H2 adsorbed on Ru/Si-terminated CsCl-type RuSi(110) precovered with 15.4 F per nm², 0.97 nm² cell
functional: rev-vdW-DF2
remark: the surface itself rearranges; the layer rearranges into a lower form than its reference; an adsorbed state may be short-lived; the layer has a lower arrangement that the search missed; the search may have missed a lower arrangement of the layer; may include a further rebuilding of the surface; the layer is metastable
minimum adsorbate–surface H–Ru distance: 1.74 Å
H–H bond length in the adsorbate: 0.90 Å

atomic H adsorbed on Ru(10-15) precovered with 1.2 cymene per nm², 1.69 nm² cell, cymene: p-cymene
functional: rev-vdW-DF2
minimum adsorbate–surface H–Ru distance: 1.88 Å